Calculations on an isolated pair of neutral Tc atoms (lowest electronic state found) with scalar-relativistic r²SCAN yield a highest occupied molecular orbital (HOMO) energy at r = 0.3 Å of -4.86 eV, a highest occupied molecular orbital (HOMO) energy at r = 0.35 Å of -3.51 eV, a highest occupied molecular orbital (HOMO) energy at r = 0.4 Å of -2.65 eV, a highest occupied molecular orbital (HOMO) energy at r = 0.45 Å of -3.75 eV, a highest occupied molecular orbital (HOMO) energy at r = 0.5 Å of -4.61 eV and a highest occupied molecular orbital (HOMO) energy at r = 0.6 Å of -3.91 eV. Calculations on an isolated pair of neutral Cd and Sb atoms (lowest electronic state found) with scalar-relativistic r²SCAN yield a highest occupied molecular orbital (HOMO) energy at r = 2.4 Å of -4.33 eV, a highest occupied molecular orbital (HOMO) energy at r = 2.6 Å of -4.43 eV and a highest occupied molecular orbital (HOMO) energy at r = 2.8 Å of -4.58 eV. With scalar-relativistic r²SCAN, we obtain for a pair of neutral S and Te atoms in vacuum (lowest electronic state found) (remark: the basis may hold a barely bound electron too tightly) a highest occupied molecular orbital (HOMO) energy at r = 0.4 Å of -0.71 eV. Calculations on a pair of neutral H and O atoms in vacuum (lowest electronic state found) with scalar-relativistic r²SCAN yield a highest occupied molecular orbital (HOMO) energy at r = 0.05 Å of -10.75 eV, a highest occupied molecular orbital (HOMO) energy at r = 0.07 Å of -10.63 eV, a highest occupied molecular orbital (HOMO) energy at r = 0.1 Å of -10.35 eV, a highest occupied molecular orbital (HOMO) energy at r = 0.125 Å of -10.08 eV, a highest occupied molecular orbital (HOMO) energy at r = 0.15 Å of -9.83 eV and a highest occupied molecular orbital (HOMO) energy at r = 0.2 Å of -9.42 eV. With scalar-relativistic r²SCAN, we obtain for an isolated pair of neutral Te and Lu atoms (lowest electronic state found) a highest occupied molecular orbital (HOMO) energy at r = 1.5 Å of -3.62 eV, a highest occupied molecular orbital (HOMO) energy at r = 1.6 Å of -3.43 eV, a highest occupied molecular orbital (HOMO) energy at r = 1.8 Å of -3.80 eV, a highest occupied molecular orbital (HOMO) energy at r = 2 Å of -4.00 eV, a highest occupied molecular orbital (HOMO) energy at r = 2.2 Å of -4.22 eV and a highest occupied molecular orbital (HOMO) energy at r = 2.4 Å of -4.45 eV. Calculations on a pair of neutral Cd and Ta atoms in vacuum (lowest electronic state found) with scalar-relativistic r²SCAN yield a highest occupied molecular orbital (HOMO) energy at r = 1.5 Å of -4.64 eV, a highest occupied molecular orbital (HOMO) energy at r = 1.6 Å of -4.48 eV, a highest occupied molecular orbital (HOMO) energy at r = 1.8 Å of -3.93 eV, a highest occupied molecular orbital (HOMO) energy at r = 2 Å of -3.61 eV, a highest occupied molecular orbital (HOMO) energy at r = 2.2 Å of -3.43 eV and a highest occupied molecular orbital (HOMO) energy at r = 2.4 Å of -3.64 eV. With scalar-relativistic r²SCAN, we obtain for a pair of neutral Mn and Ba atoms in vacuum (lowest electronic state found) a highest occupied molecular orbital (HOMO) energy at r = 0.7 Å of -2.51 eV, a highest occupied molecular orbital (HOMO) energy at r = 0.8 Å of -4.21 eV, a highest occupied molecular orbital (HOMO) energy at r = 0.9 Å of -3.27 eV, a highest occupied molecular orbital (HOMO) energy at r = 1 Å of -3.41 eV, a highest occupied molecular orbital (HOMO) energy at r = 1.1 Å of -4.45 eV and a highest occupied molecular orbital (HOMO) energy at r = 1.2 Å of -4.33 eV. With scalar-relativistic r²SCAN, we obtain for a pair of neutral Ar and Os atoms in vacuum (lowest electronic state found) a highest occupied molecular orbital (HOMO) energy at r = 0.3 Å of -5.62 eV, a highest occupied molecular orbital (HOMO) energy at r = 0.35 Å of -6.70 eV, a highest occupied molecular orbital (HOMO) energy at r = 0.4 Å of -6.50 eV, a highest occupied molecular orbital (HOMO) energy at r = 0.45 Å of -6.53 eV, a highest occupied molecular orbital (HOMO) energy at r = 0.5 Å of -6.71 eV and a highest occupied molecular orbital (HOMO) energy at r = 0.6 Å of -6.79 eV.